DFT results

At the r2SCAN meta-GGA level, the Mg3Ir2P2(40-1) surface in C2/m shows an E_surf of 0.71 J m-2.
At the r2SCAN meta-GGA level, the langasite-type calcium tantalum aluminum silicate(21-31) surface shows an E_surf of 1.40 J m-2.
According to r2SCAN meta-GGA, the LiFe6Ge4(10-11) surface in R-3m has an E_surf of 1.32 J m-2.
At the r2SCAN meta-GGA level, the (110) surface of petedunnite (CaZnSi2O6) in C2/c shows an E_surf of 0.90 J m-2.
According to r2SCAN+rVV10, the CaNi3(10-10) surface in R-3m has an E_surf of 1.75 J m-2.
According to r2SCAN meta-GGA, the YZrB4(0001) surface in P6/mmm has an E_surf of 2.84 J m-2.
According to r2SCAN meta-GGA, the Sr3Ta4O12(301) surface in Im-3 has an E_surf of 1.27 J m-2.
According to r2SCAN meta-GGA, the ordered BaHf0.5Ti0.5O3(102) surface in P4mm has an E_surf of 1.31 J m-2.
According to r2SCAN meta-GGA, the (210) surface of Ti6C2N in P42/mnm has an E_surf of 2.42 J m-2.
At the r2SCAN meta-GGA level, the (12-31) surface of Ba3In in P63/m (remark: perhaps lowered by a distortion) shows an E_surf of 0.44 J m-2.
According to r2SCAN meta-GGA, the MgV2Mo2S8(110) surface in Imm2 has an E_surf of 0.43 J m-2.
According to r2SCAN meta-GGA, the (10-10) surface of LiHg3 in P63/mmc has an E_surf of 0.34 J m-2.
According to r2SCAN meta-GGA, the NaLa2TaO6(111) surface in P21/c has an E_surf of 1.07 J m-2.
According to r2SCAN meta-GGA, the LiSrBi(102) surface in Pnma has an E_surf of 0.62 J m-2.
At the r2SCAN+rVV10 level, the BaAl2Te4(310) surface in P4/nbm shows an E_surf of 0.41 J m-2.
According to r2SCAN meta-GGA, the VPt8(110) surface in I4/mmm has an E_surf of 1.87 J m-2.